compound & space group & theory & E$_{form}$ [eV/atom] \\
\hline
CeNiBi & P6$_{3}$/mmc & r2SCAN+rVV10 & -0.61 \\